loss of one H atom from adsorbed CH$_3$OH to the Al/Sc-terminated Al$_3$Sc(111) surface, leaving CH$_2$OH* and H* by rev-vdW-DF2 (remark: this method missed its lab check) => intrinsic activation energy of the surface step, from the adsorbed reactant 1.47 eV, saddle-point energy with respect to the gaseous reactant 0.58 eV
amorphous SiO$_2$ with 4.1×10¹⁴ OH/cm², (1,3-cyclohexadiene)(p-cymene)ruthenium adsorbed on a full inhibitor layer of bis(dimethylamino)dimethylsilane (bound by SiMe2(NMe2)2 + H* → SiC4H12N* + C2H7N; 2.1 per nm²), less one molecule per cell,, 1.45 nm² cell by transition-state theory on rev-vdW-DF2//r2SCAN+rVV10 (remark: not checked against measurements; one patch of a glass that a learned potential made; the reference layer relaxed to a lower form; the slab has a lower form; with estimated vibrations) => molecular desorption activation energy from the local Arrhenius slope at 250 °C 0.74 eV, log10 of the molecular desorption rate constant in s⁻¹ at 150 °C 10.1, log10 of the molecular desorption rate constant in s⁻¹ at 250 °C 11.8, log10 of the molecular desorption rate constant in s⁻¹ at 350 °C 12.9
monoclinic hafnium(IV) oxide, hydrogen–lanthanum complex ($\mathrm{H_{i}}$–$\mathrm{La_{Hf}}$), net spin 1 μB at charge -1 and 0 μB at charge -2, in a metastable form at charge -1 by r2SCAN (remark: one charge is never the lowest (negative U); such values missed their lab check) => E$_{rel}$ (q = -1, from the q = -2 geometry) 1.35 eV, Huang–Rhys factor on the q = -1 potential energy surface, starting from the q = -2 structure 53, effective phonon energy ħΩ in charge state -1, along the -1/-2 configuration coordinate 22 meV, E$_{rel}$ (q = -2, from the q = -1 geometry) 1.98 eV, Huang–Rhys factor on the q = -2 potential energy surface, starting from the q = -1 structure 63, effective phonon energy ħΩ in charge state -2, along the -1/-2 configuration coordinate 28 meV
TaH3Cp adsorbed on Si-terminated TaSi2(10-12) by RPBE//rev-vdW-DF2 (remark: the same calculation in rev-vdW-DF2 missed its lab check; the surface itself rearranges) => formation energy referenced to solid Ta and gas-phase CH$_4$ and H$_2$ 4.97 eV
reaction Ti(CH3NCH2)(N(CH3)2)Cl2* → Ti(N(CH3)2)Cl2* + CH3NCH2* on Al-terminated γ-TiAl(110) by optB88-vdW//rev-vdW-DF2 (remark: this method puts whole depositions too far uphill) => reaction energy with each species adsorbed separately 0.15 eV
β-trisilicon tetranitride, oxygen–magnesium complex (ON–MgSi), charge +1, spin 1, on the N site with 3 Si at a mean 1.74 Å, about C1 symmetry, nucleus: N with 2 Si at 1.74 Å and 1 Mg at 1.97 Å, with the most spin by PBEsol on HSE06 geometries => isotropic part of the nitrogen-14 hyperfine tensor 6.84 MHz, b(¹⁴N) in A∥ = a + 2b 12.9 MHz, ¹⁴N nuclear quadrupole coupling constant 3.22 MHz, atomic spin population (Voronoi partitioning) 0.542 electrons
gaseous MoI4, name: molybdenum tetraiodide by PBE0-D3(BJ)//ωB97X-D3(BJ) (remark: not checked against measurements) => IP_vert 7.87 eV, adiabatic ionization energy 7.92 eV, AEA 2.98 eV
Ti$_3$AlC(001)/a-HfO$_2$/Ti$_3$AlC(001) MIM structure, Ti atom (bonded to 1 O at 1.95 Å, 1 C at 2.06 Å and 4 Al at 2.79 to 3.04 Å; in the electrode's outer plane) in a stack by PBEsol ΔSCF on r2SCAN geometries (remark: atoms' shifts narrowly missed their lab check; one small model of the interface; the stack's own moments are left out) => Ti 2p3/2 BE (vs. E$_F$, calibrated to one measured line) 454.91 eV, shift in Ti 2p binding energy from its average over the electrode's interior titanium atoms 0.29 eV, initial-state Ti 2p CLS (vs. electrode interior average) 0.44 eV, final-state effect on the titanium 2p binding energy relative to the average inside the electrode -0.15 eV
a free-standing (101) film of 3 cation layers cut from tetragonal (P42/nmc) ZrO2, indexed on a 3.6 × 3.6 × 5.2 Å cell, with 4 × (O replaced by 2 F) on each face per 45 Å² cell by r2SCAN+rVV10 (remark: not checked against measurements; it may have no barrier to the lower form; only metastable; the k-mesh can miss a band edge) => EA (bulk band edge, mean of both faces) 5.70 eV
InGaZnO$_4$ in the amorphous state, Zn atom (bonded to 5 O at 1.92 to 2.49 Å), defect-free, quenched sample 3 by LAK on r2SCAN geometries (remark: such values missed their lab check; a learned potential made the glass) => ⁶⁷Zn quadrupole coupling constant (C_Q) -14.2 MHz
Zn substituting for one Rh atom at a depth of 5.2 Å in Rh(110) by r2SCAN+rVV10 on rescaled rev-vdW-DF2 geometries (remark: the same calculation in rev-vdW-DF2 missed its lab check on pure metals) => Zn-for-Rh substitution energy vs. solid zinc and rhodium -0.62 eV
polar orthorhombic Hf$_{0.5}$Zr$_{0.5}$O$_2$ (space group 29) with a cation-site Ge fraction of 6.25%, clamped to the polar phase's (111) plane at 0% biaxial strain, in its own lowest orientation, one quasi-random Hf15Zr15Ge2O64 cell by r2SCAN+rVV10 => mean Ge charge state from Bader partitioning, positive for electron loss 2.52 e, mean Hf charge state from Bader partitioning, positive for electron loss 2.73 e, mean Zr charge state from Bader partitioning, positive for electron loss 2.69 e, mean O charge state from Bader partitioning, positive for electron loss -1.35 e
unsupported (111) nanosheet comprising 5 cationic layers of m-Hf$_{0.5}$Zr$_{0.5}$O$_2$ (P21/c), Hf and Zr in alternate planes, at +3% biaxial strain, bare by r2SCAN+rVV10 (remark: this method missed its lab check) => Δd_1,2/d$_{bulk}$ (cation layers counted from the surface, average of both surfaces) -0.4 %, Δd_2,3/d$_{bulk}$ (cation layers counted from the surface, average of both surfaces) 0.1 %
(0001) face of ruthenium with 25% of its hcp hollows filled by oxygen in a 2×2 superstructure, Si atom (bonded to 4 O) of intact adsorbed Si(OEt)4, coverage 0.99 per nm² by r2SCAN ΔSCF on r2SCAN+rVV10 geometries (remark: not checked against measurements) => initial-state part of the Si 2p3/2 shift (relative to Si bonded to 4 O in gaseous Si(OEt)4, after adding the adsorbate-free surface's work function) 2.17 eV
amorphous Ga-Zn oxide (Ga:Zn = 1:1), Zn atom (bonded to 4 O; 3.77 Å from the defect) at an O vacancy (charge +2; the missing O was bonded to 1 Ga and 3 Zn; nearest metals Ga at 2.5 Å, Zn at 2.6 Å, Zn at 2.7 Å, Zn at 2.8 Å and Ga at 3.6 Å) by HSE06 on r2SCAN geometries (remark: such values missed their lab check; a learned potential made the glass; includes a lasting rearrangement of the glass) => ⁶⁷Zn quadrupole coupling constant (C_Q) -33.3 MHz
Si(100)-(2×1), with one H on each dimer atom, etch step H(g) → H (on the site's own Si), with the surface's Ge-Si parted (the first reaction of H• near the Si-Si back bond of (*Ge)(*Si)(*SiH)SiH; Ge in place of one of the site's Si neighbours), 1.18 nm² cell by HSE06-D3(BJ)//r2SCAN+rVV10 with a ωB97M-V cluster correction (remark: not checked against measurements) => ΔE$_{rxn}$ (separated reactants → product) -1.14 eV
(Ca, Ti)-codoped AlN in the rocksalt structure (25% and 25% of cation sites, respectively), stress-free, one quasi-random Al24Ca12Ti12N48 cell by HSE06 on r2SCAN+rVV10 geometries (remark: this method missed its lab check) => calculated bandgap energy (counting any defect levels) 2.19 eV
Ni(NO) on Ni(111) by optB88-vdW//rev-vdW-DF2 (remark: the same calculation in rev-vdW-DF2 missed its lab check; a ligand is bound by another atom than usual) => formation energy relative to Ni(s), NH$_3$(g), H$_2$O(g) and H$_2$(g) 2.63 eV
the reaction CH2NH* → CH2N* + H* on Co/Si-terminated CoSi(100) by optB88-vdW//rev-vdW-DF2 (remark: not checked against measurements) => reaction energy with each species adsorbed separately 0.51 eV
wurtzite GaN alloyed with Y at 33.3% of the cation sites, (0001) film at +1% biaxial strain, one quasi-random Ga32Y16N48 cell, lowest unconstrained path found for polarization reversal in 48 formula units by r2SCAN+rVV10 (remark: not checked against measurements) => activation barrier for ferroelectric switching 51.7 meV per formula unit
wurtzite Al$_{0.67}$Sc$_{0.33}$N with 2.08% Ca and 2.08% Si on the cation sublattice, stress-free, one quasi-random Al30Sc16SiCaN48 cell by r2SCAN+rVV10 => mean Z*$_⊥$(Al), perpendicular to c 2.64 e, average Born effective charge of Al along the c axis 2.76 e, mean Z*$_⊥$(Sc), perpendicular to c 2.98 e, average Born effective charge of Sc along the c axis 3.26 e, mean Z*$_⊥$(Ca), perpendicular to c 2.18 e, average Born effective charge of Ca along the c axis 2.08 e
zinc-blende ZnS(110), with one H2S for each top Zn, a third of them split into SH and H, Hf atom (in Cl3Hf; bonded to 3 Cl, and to 3 S of the surface) of the adsorbed product of the step S-H* + HfCl4 → S-HfCl3* + HCl, coverage 0.82 per nm² by HSE06 ΔSCF on r2SCAN+rVV10 geometries (remark: its lab check passed, but had no case like this; the surface is metastable, as it has a lower form; its calibration, in a metal, may not carry over; the product may have lower forms; less sure, as electrons probably drifted into a level that the hole pulls down; less sure for a transition metal in a compound) => binding energy E$_b$ of the hafnium 4f7/2 level with respect to the vacuum level of the surface without adsorbates (calibrated to one measured line) 21.93 eV
a single Ru adatom on Mo(110) with Pt in a quarter of its top layer by r2SCAN+rVV10 (remark: not checked against measurements; the added element's arrangement is assumed) => lowest-barrier direction's hop activation energy 0.988 eV, E$_a$ for exchange with a surface atom 0.970 eV
(011) twin boundary of MnP-structure NiSi doped with N on an interstitial site, most stable interstitial site, one solute atom per 0.66 nm² by r2SCAN (remark: not checked against measurements) => E$_{segr}$ vs interstitial solute in bulk NiSi (<0 = bound) -0.25 eV
CHOH on Cu(111) by RPBE//rev-vdW-DF2 (remark: the same calculation in rev-vdW-DF2 missed its lab check) => formation energy taking CH$_4$(g), H$_2$O(g) and H$_2$(g) as reference states 3.11 eV
ruthenium monosilicide (space group Pm$\bar{3}$m), hydrogen at an interstitial site ($\mathrm{H_{i}}$) by r2SCAN + defect scattering theory (remark: not checked against measurements; may not be converged with the cell's size) => Δρ$_0$/c in the dilute limit 1.51 μΩ cm per at.%
gas-phase dissociative electron attachment e⁻ + Ru(MeCp)2 → Ru(MeCp)⁻ + MeCp by PBE0-D3(BJ)//ωB97X-D3(BJ) (remark: not checked against measurements; a ground state's spin is unsure) => E$_{th}$ (thermochemical, 0 K) 5.33 eV
F atom transfer from adsorbed SiH$_3$F to the Si-terminated CoSi$_2$(111) surface, leaving SiH$_3$* by rev-vdW-DF2 (remark: not checked against measurements) => reaction energy with each species adsorbed separately -0.61 eV
the aqueous cleavage of the Si-H bond of SiH(SiH3)2-H (a cluster model of silicon) by OH⁻, 4 further explicit waters, etchant at 1 mol/L, associative path by ωB97M-V/SMD//B3LYP-D4 (remark: this method missed its lab check) => reactant complex (RC) electronic energy relative to infinitely separated reactants -22.7 kJ mol⁻¹, electronic energy of TS1 (Si–O bond formation) relative to the isolated reactants -16.4 kJ mol⁻¹, electronic energy of adduct IM1 with respect to the separated reactants -26.1 kJ mol⁻¹, electronic energy of the silicon–hydrogen bond cleavage transition state (TS2) referenced to the infinitely separated reactants 10.7 kJ mol⁻¹, ΔE$_{elec}$ of INT2 (bond broken, new group on the center) vs. separated reactants 8.7 kJ mol⁻¹, electronic energy of TS3 (H transfer) relative to the separated reactants 9.0 kJ mol⁻¹
Si$_4$O$_5$N$_2$ in the amorphous state, reaction Si-N + HF → Si-F + H-N of one molecule with one Si-N bond, at one 1.62 Å bond picked for a low transition state, with the attacked Si bonded to 4 N, and the leaving N to 2 Si at an angle of 142° to the bond by PBE0-D3(BJ) on r2SCAN+rVV10 geometries (remark: a learned potential made the glass; the attacked bond doesn't fully break) => calculated transition-state band gap at Γ 6.56 eV, calculated Γ-point band gap of the product supercell 6.42 eV
beryllium monoxide (space group P6$_3$mc), I$_1$ stacking fault on (0001), under 2% compressive biaxial strain in the plane by LDA on r2SCAN geometries => electron potential-energy step across the fault, towards the cation face -0.100 eV
In$_2$O$_3$ in the amorphous state, O atom (bonded to 4 In; 3.03 Å from the defect) at an O vacancy holding one H (charge -1; as H on metal; the missing O was bonded to 3 In; nearest metals In at 2.1 Å, In at 2.4 Å, In at 2.5 Å, In at 3.2 Å and In at 3.6 Å) by HSE06 on r2SCAN geometries (remark: such values missed their lab check; a learned potential made the glass; it may ionize in a larger cell; metals trap two of the electrons, and in HSE06 such forms are almost never as stable as charge +1; includes a lasting rearrangement of the glass) => NQCC C_Q for ¹⁷O -2.92 MHz